Computed values

Task: estimate the r2SCAN+D3(BJ) result for ordered BiTeI0.75Cl0.25 [Cm].
Answer: avg. NN distance at the Te site (3 neighbors) 3.032 Å

Q: What does r2SCAN give for BaTeO3 [P21/m]?
A: The avg. NN distance at the Te site (3 neighbors) is 1.870 Å.

Q: What does rVV10 give for VTeCl [C2/m]?
A: The avg. NN distance at the Te site (3 neighbors) is 2.679 Å.